Calculated properties

- PtSi₂ (Fm3̄m): G0W0@r²SCAN τe at 2 eV (G₀W₀) 10.4 fs, hot-electron inelastic mean free path at 2 eV calculated with G0W0 7.5 nm, hot-electron inelastic mean free path at 5 eV calculated with G0W0 2.8 nm, hot-hole lifetime at 2 eV (G0W0) 14.3 fs, hole IMFP at 2 eV (G0W0) 12.4 nm